Zn-doped wurtzite Al0.67Sc0.33N with 18.8% cation substitution and compensating N vacancies on 6.25% of N sites, stress-free, one quasi-random Al23Sc16Zn9N45 cell by LDA (remark: the same calculation in r2SCAN+rVV10 missed its lab check) -> ordinary component of the high-frequency dielectric tensor, E ⊥ c 5.70, high-frequency dielectric constant parallel to the c axis 6.20
wurtzite AlN with Zn on 8.33% of the cation sites and Zr on 8.33% of the cation sites, stress-free, one quasi-random Al40Zn4Zr4N48 cell by r2SCAN (remark: the same calculation in r2SCAN+rVV10 missed its lab check) -> ordinary component of the high-frequency dielectric tensor, E ⊥ c 4.68, high-frequency dielectric constant parallel to the c axis 4.95